{"compound": "InGaZnO4 quenched into the amorphous state at 3 K ps⁻¹", "system": "Zn atom (bonded to 4 O; 2.72 Å from the defect) at interstitial H (charge -1; as H on metal; nearest metals Zn at 1.6 Å, Zn at 1.9 Å, In at 2.5 Å, Zn at 2.7 Å and In at 2.8 Å)", "method": "LAK on r2SCAN geometries", "remark": "such values missed their lab check; a learned potential made the glass; usually not the lowest form at this charge; includes a lasting rearrangement of the glass", "QCC C_Q for Zn-67 [MHz]": 11.9}